First-principles data

WTe2, free-standing 2D crystal by SCAN → ionisation energy 4.81 eV
NiCl2, free-standing 2D crystal, +2.4% in-plane biaxial strain by GGA-PBE → ionisation energy 6.87 eV
WMoS2Te2, sheet, +4.8% biaxial strain in its plane by HSE06@PBE → ionisation energy 5.22 eV
MoTe2, free-standing 2D crystal by r²SCAN → ionisation energy 5.06 eV
BiAs2SbSe3Te3, free-standing 2D crystal by HSE06@PBE (remark: doubtful) → ionisation energy 5.42 eV
ZrSe2, sheet by GGA-PBEsol → ionisation energy 5.52 eV
CdF2, free-standing 2D crystal by PBE+D3(BJ) → ionisation energy 8.85 eV
ordered MoS1.5Se0.5, free-standing 2D crystal, +0.75% uniaxial strain along the shortest lattice vector by HSE06@PBE (remark: doubtful) → ionisation energy 5.72 eV
In2ClBr, sheet, +2% biaxial strain in its plane by GGA-PBEsol (remark: doubtful) → ionisation energy 4.92 eV
HfS2, free-standing 2D crystal, +1.5% in-plane biaxial strain by HSE → ionisation energy 7.02 eV
SnGeSb4Te8, free-standing 2D crystal, +0.8% in-plane uniaxial strain perpendicular to the shortest lattice vector by HSE (remark: doubtful: the k-points may have missed a band edge, or a crossing of bands) → ionisation energy 5.36 eV
Sb2S3, free-standing 2D crystal by HSE → ionisation energy 5.92 eV